[DFT (PBEsol)] ordered Hg0.5Zn0.5Se in P-4m2, at 3 GPa: cell volume per atom = 24.4 Å³/atom
[mBEEF] TiPt2Ga in P63/mmc: cell volume per atom = 15.6 Å³/atom
[DFT (PBEsol)] Ga2NAs in P3m1, +0.5% biaxial strain in the (11-20) plane (remark: without LO-TO splitting): top zone-centre optical mode = 600 cm^-1
[DFT (r2SCAN)] orthorhombic LaScO3 in Pnma, +1.6% biaxial strain in the (001) plane, other dimensions held (remark: without LO-TO splitting): top zone-centre optical mode = 637 cm^-1